DFT results

Formula, Space group, Case, Method, "Shortest In–As separation, defect charge 0 [Å]", off-center displacement of In (charge state 0) [Å]
ordered AlSb0.125As0.875, "F-43m, No. 216", "In at the Al position, ordered alloy, 16e site, 4 As neighbours at a mean 2.48 Å", HSE06, 2.61, 0.02